Simulation summary

Within r2SCAN, an O atom (bonded to 1 In, 2 Ga and 1 Zn at 1.84 to 2.27 Å) in reduced-density amorphous InGaZnO₄ (ρ = 5.53 g cm⁻³) (defect-free, melt-quenched sample 1) (remark: such values missed their lab check; a learned potential made the glass) is found to have a ¹⁷O quadrupolar coupling constant C_Q of -2.98 MHz and an EFG tensor asymmetry of 0.47.